Within DFT-PBE, CuS8 in P21212 is found to have a volumetric mass density of 1.95 g/cm³, an energy relative to competing phases of 42 meV atom⁻¹, an E_coh of 3.11 eV atom⁻¹ and a N(EF) of 0.19 per eV per atom.
orthorhombic VK₂AsO₅ in Pma2, no. 28 was studied in DFT-r2SCAN, where its volumetric mass density equals 2.91 g/cm³ and its E_coh equals 4.72 eV atom⁻¹.
tetragonal GaCs₂H₄I in I4̄2m, no. 121 was studied in DFT-r2SCAN, where its volumetric mass density equals 3.57 g/cm³, its energy relative to competing phases equals 34 meV atom⁻¹ and its E_coh equals 2.47 eV atom⁻¹.
rhombohedral Si₂C₂O in R3̄m, no. 166 was studied in DFT-PBE, where its volumetric mass density equals 3.10 g/cm³, its energy relative to competing phases equals 225 meV atom⁻¹ and its E_coh equals 6.33 eV atom⁻¹.